Computed values

r²SCAN run on As at the Σ19 (116)[1-10] symmetric tilt grain boundary in bcc Mo, most stable site, one solute atom per 0.61 nm² finished: distance from the As solute to the nearest Mo atom = 2.56 Å, Bader charge of the As solute = -1.00 e, volume of the Voronoi polyhedron around the As solute = 14.4 Å3